Simulation summary

rutile tin(IV) oxide in P4<sub>2</sub>/mnm was studied in revTPSS, where its hole effective mass (harmonic mean over directions) equals 1.382 m_0.

HfV<sub>3</sub>O<sub>8</sub> in Cmmm was studied in PET-OMat-S (machine-learned potential), where its arithmetic mean of the Voigt and Reuss shear moduli equals 108.2 GPa and its VRH-averaged elastic modulus E equals 279.0 GPa.

Within WC, Si<sub>2</sub>CGe in P-4m2 ((001) plane strained biaxially by +2%) is found to have a D(E) averaged from about 0.2 eV below to about 0.2 eV above E<sub>F</sub> of 0.145 states/eV per atom.

Within MACE-MPA-0 (machine-learned potential), Ta<sub>3</sub>Mo<sub>3</sub>Co<sub>7</sub> in R3m is found to have a volume of 13.1 Å^3/atom.